DFT results

interstitial C at the CoAl(110)/Si-terminated 3C-SiC(111) interface (one solute atom per 0.90 nm², matched at 8:11 surface cells, rotated by 12.4°, SiC strained by 3.1% and -3.3%) was studied in RPBE (remark: not checked against measurements; an idealized interface, with no sites tried inside the SiC; the host has moments that may be an artifact; the interface was relaxed in a higher electronic state), where its ΔE_seg for the preferred segregation site, vs an interstitial site in bulk CoAl (<0 = bound) equals -2.14 eV.